Task: estimate the r2SCAN ΔSCF on r2SCAN+rVV10 geometries result for a C atom (bonded to 3 H and Si; one of 3 alike) of gaseous fluorotrimethylsilane (SiMe3F) (isolated, in vacuum).
Answer: C 1s binding energy (referenced to the vacuum level, calibrated to one measured line) 290.13 eV, C 1s core-level shift with respect to C bound to 4 H atoms in gaseous CH4 -0.71 eV, C 1s binding-energy shift excluding final-state relaxation, relative to C coordinated to 4 H in gaseous CH4 0.02 eV and C 1s BE shift due to final-state effects, referenced to C with 4 bonded H neighbors in CH4 vapor -0.73 eV

Q: What does RPBE//rev-vdW-DF2 give for the reaction NH2NH* → NH2* + NH* on Mo(110) (remark: not checked against measurements)?
A: The reaction energy for separately adsorbed reactants and products is -2.26 eV.

Task: estimate the DFT (PBEsol) result for wurtzite-structure GaN containing 16.7 at.% calcium and 16.7 at.% silicon relative to total cations ((0001) film, +2% biaxial strain, one Ga32Ca8Si8N48 SQS) (remark: not checked against measurements).
Answer: electromechanical coupling factor kt² 4.4 %

Q: What does r2SCAN on r2SCAN+rVV10 geometries give for a surface Ru atom (bonded to 9 Ru, and to 2 C and W of the adsorbate; 0.1 Å above the adsorbate-free surface's top heavy atom) beside intact adsorbed W(CO)6 on bare Ru(0001) surface (surface coverage 0.99 nm⁻²) (remark: at best metastable, as a reacted form is lower)?
A: The Bader atomic charge q(Ru) in the electronic ground state is 0.10 e and the Bader atomic charge q(Ru) in the core-hole final state, hole charge counted is -0.20 e.

Task: estimate the r2SCAN ΔSCF on r2SCAN+rVV10 geometries result for a surface O atom (bonded to H and Si, and to Al of the adsorbate; donating an H bond to O; level with the adsorbate-free surface's top heavy atom) beside intact adsorbed AlEt3 on Si(100)-(2×1), with one OH and one H on each dimer, and every OH on the same side of the row (coverage 0.85 per nm²) (remark: its lab check passed, but had no case like this).
Answer: binding energy E_b of the oxygen 1s level with respect to the vacuum level of the surface without adsorbates (calibrated to one measured line) 537.37 eV

Task: estimate the LC-ωPBE-D3(BJ)/SMD//B3LYP-D4 result for the aqueous cleavage of the Si-N bond of Si(NH2)3-NHCH3 (a cluster model of SiCN) by HF2⁻ (3 further explicit waters, etchant at 1 mol/L, associative path) (remark: this method missed its lab check; the change with temperature is unreliable; ωB97M-V's Si-N barriers are far below those from measured etch rates).
Answer: base-10 logarithm of the per-bond Eyring rate in s⁻¹ at 80 °C and an etchant concentration of 1 mol L⁻¹ 6.6

Q: What does HSE06 ΔSCF give for an O atom (bonded to 1 Si at 1.69 Å and 2 Al at 1.76 to 1.91 Å; 2.5 Å from the defect's centre; 1.0 Å into the amorphous Al2O3 from the interface) at an O vacancy with added H (charge +1; 0.3 Å into the amorphous Al2O3 from the interface) in a stack of a-Al2O3 on a-SiO2 (remark: atoms' shifts narrowly missed their lab check; one small model of the interface; includes a wider rearrangement of the stack)?
A: The ΔE_B(O 1s) relative to the same atom in the defect-free system is 1.12 eV.

Q: What does ωB97M-V//r2SCAN+rVV10 give for CF3COOH on clean Cu2O(111) (molecular adsorption, coverage 0.81 nm⁻²) (remark: not checked against measurements; at best metastable, as a reacted form is lower in r2SCAN+rVV10)?
A: The E_slab+ads − E_slab − E_ads,free is -0.96 eV.

Task: estimate the PBE0-D3(BJ) on r2SCAN+rVV10 geometries result for the reaction Si-CH3 + H2 → Si-H + CH4 of one molecule with one Si-CH3 bond in organosilicate glass (SiCOH) with CH3/Si = 2/3 (Si27C18O45H54 model) (a single typical 1.84 Å bond between the attacked Si (bound to 3 O, 1 C) and the leaving C (bound to 3 H, 1 Si, angles to the bond 110°, 110°, 111°)) (remark: the same calculation in r2SCAN+rVV10 missed its lab check on reaction energies; the glass is a bond-switching model).
Answer: reaction energy E_rxn (w.r.t. the isolated molecule and bare glass, by-product outgassed, negative if downhill) -0.04 eV

Task: estimate the r2SCAN meta-GGA result for wurtzite-structure AlN containing 8.33 at.% zinc and 8.33 at.% hafnium relative to total cations ((0001) film, -3% biaxial strain, one Al40Zn4Hf4N48 SQS) (remark: the same calculation in r2SCAN+rVV10 missed its lab check).
Answer: ε_∞ perpendicular to c 4.56 and optical dielectric constant along the c-axis 4.89

Task: estimate the LAK on r2SCAN geometries result for an O atom (bonded to 1 In and 2 Zn; to 2 In and 2 Zn without the defect; 3.35 Å from the defect) at interstitial H (charge +1; as a hydroxyl; nearest metals In at 2.6 Å, Ga at 2.6 Å, In at 3.0 Å, Ga at 3.0 Å and Zn at 3.5 Å) in low-density amorphous InGaZnO4 (5.53 g/cm³) (remark: such values missed their lab check; a learned potential made the glass; includes a lasting rearrangement of the glass).
Answer: electric quadrupole coupling constant C_Q of the O-17 nucleus 2.78 MHz

Q: What does binary-encounter-Bethe (BEB) theory on Hartree-Fock orbitals with an ωB97M-V threshold give for gaseous GaMe2(OiPr) (name: isopropoxodimethylgallium) (remark: not checked against measurements)?
A: The total cross section for ionization by electron impact at 10 eV is 0.0698 Å², the total cross section for ionization by electron impact at 12 eV is 0.455 Å², the total cross section for ionization by electron impact at 15 eV is 1.69 Å², the total cross section for ionization by electron impact at 20 eV is 5.70 Å², the total cross section for ionization by electron impact at 30 eV is 11.6 Å² and the total cross section for ionization by electron impact at 50 eV is 16.8 Å².

Task: estimate the scalar-relativistic MP2 result for an isolated B⁰–Te⁰ atom pair (lowest electronic state found, relative to the separated-atom limit) (remark: not checked against measurements).
Answer: interaction potential at an internuclear distance of 1.6 Å -1.533 eV and interaction potential at an internuclear distance of 1.8 Å -3.723 eV

Q: What does RPBE-D3//r2SCAN+rVV10 give for WF6 on GaN(0001) terminated by a 3:1 mix of OH and H2O on the top Ga atoms (molecular adsorption, coverage 0.95 nm⁻²) (remark: not checked against measurements; the slab has an unscreened polarization field; the surface is metastable, as it has a lower form; a bond of the surface opens)?
A: The E_slab+ads − E_slab − E_ads,free is -0.88 eV.

Task: estimate the r2SCAN+rVV10 result for Te-substituted anatase TiO2 (3 Te on Ti sites per 8 formula units) (one special quasirandom structure, stress-free, space group P1) (remark: not checked against measurements; the anatase cell is partly reconstructed).
Answer: average bond length d_av of Te 1.965 Å, Te-site ECoN 3.5, average bond length d_av of Ti 1.900 Å and Ti-site ECoN 4.8

Task: estimate the ωB97M-V//ωB97X-D3(BJ) result for the gas-phase dissociative electron attachment e⁻ + ZnMe(SiMe3) → Zn(SiMe3)⁻ + CH3 (remark: not checked against measurements).
Answer: thermochemical onset at 0 K 2.16 eV

Q: What does ωB97M-V//ωB97X-D3(BJ) give for the gas-phase dissociative electron attachment e⁻ + AlMe2(OEt) → AlMe(OEt)⁻ + CH3 (remark: not checked against measurements)?
A: The thermochemical onset at 0 K is 2.45 eV.

Q: What does ωB97M-V//ωB97X-D3(BJ) give for dissociative ionization of gaseous Pt(CO)2(PF3) to Pt(CO)(PF3)⁺ + CO + 2e⁻ by electron impact (remark: not checked against measurements; far from the other functionals)?
A: The thermochemical onset at 0 K is 9.54 eV.

Task: estimate the DD-RSH-CAM result for phosphorus incorporated on the nitrogen sublattice (PN) in ordered In0.125Al0.875N (space group Cm) (atomically ordered alloy, substitution at the 2a Wyckoff site, 4 neighbouring Al atoms, average site–Al distance 1.94 Å) (remark: this charge state isn't settled).
Answer: d_NN(P–N) at q = +6 1.68 Å, P off-site displacement, q = +6 1.59 Å, d_NN(P–N) at q = +2 1.84 Å, P off-site displacement, q = +2 0.37 Å, d_NN(P–Al) at q = +1 2.27 Å and P off-site displacement, q = +1 0.04 Å

Task: estimate the ωB97M-V/SMD//B3LYP-D4 with no outer waters result for the aqueous species Fe(C2H8N2)(H2O)4²⁺ (octahedral, quintet, ligand bound by 2 amine N; ligand, in any protonation state: ethylenediamine).
Answer: HOMO energy level (E_HOMO) -8.653 eV, energy of the lowest unoccupied molecular orbital (which may be diffuse) 0.462 eV, continuum solvation energy -835.0 kJ mol⁻¹ and dipole moment relative to the centre of mass 2.60 D

Task: estimate the transition-state theory on optB88-vdW//r2SCAN+rVV10 result for the reaction O-H* + Ru(PhEt)(Et-chd) → O-Ru(Et-chd)(PhEt·H)* (Ru(PhEt)(Et-chd) = (1-ethyl-1,4-cyclohexadiene)(ethylbenzene)ruthenium) on a-TiO2 (4.1 OH/nm²) (in-plane cell area 1.46 nm², pressure of the gas 10 Pa) (remark: r2SCAN+rVV10 missed its lab check on sticking probabilities; a higher saddle may lie on the way; a lower path may exist; crowded by its periodic images; one patch of a glass that a learned potential made; the product can fall back, so it assumes a further step that takes 1 s; the saddle covers only part of the step; with estimated vibrations).
Answer: base-10 logarithm of the per-site net rate in s⁻¹ at 150 °C, assuming no competing reactions -4.3, base-10 logarithm of the per-site net rate in s⁻¹ at 250 °C, assuming no competing reactions -4.0, base-10 logarithm of the per-site net rate in s⁻¹ at 350 °C, assuming no competing reactions -5.6 and base-10 logarithm of the per-site net rate in s⁻¹ at 450 °C, assuming no competing reactions -7.0

Task: estimate the r2SCAN+rVV10 result for the band of the antisymmetric C-H stretch of CH3 bonded to N (the 3rd highest in wavenumber of 3 such; 2 modes per cell) at the reacting site after the step O-H* + O-Hf(C5H5)(NMe2)2* → (O)2Hf(C5H5)(NMe2)* + HNMe2 (earlier: HfCp(NMe2)3 binds at O-H and loses NMe2 as HNMe2) on amorphous SiO2 with a surface OH density of 4.1 nm⁻² (cell area 1.5 nm²) (remark: such values missed their lab check in r2SCAN+rVV10; one small patch, and a learned potential made the glass; the product may have lower forms).
Answer: harmonic vibrational frequency of the band's lowest mode 3012 cm-1 and maximum harmonic wavenumber among the band's modes 3019 cm-1

Task: estimate the LAK on r2SCAN geometries result for an O atom (bonded to 1 Ga and 3 Zn; to 1 In, 1 Ga and 2 Zn without the defect; 2.20 Å from the defect) at an O vacancy (charge +2; the missing O was bonded to 1 In, 1 Ga and 1 Zn; nearest metals Zn at 1.7 Å, Ga at 2.0 Å, In at 2.3 Å, Ga at 2.6 Å and Ga at 2.8 Å) in amorphous oxide with a metal composition of In:Ga:Zn = 1:3:2 (remark: such values missed their lab check; a learned potential made the glass).
Answer: electric quadrupole coupling constant C_Q of the O-17 nucleus 2.78 MHz

Q: What does PBE0-D3(BJ)//ωB97X-D3(BJ) give for the gas-phase dissociative ionization e⁻ + InF3 → InF2⁺ + F + 2 e⁻ (remark: not checked against measurements)?
A: The thermochemical onset at 0 K is 13.22 eV.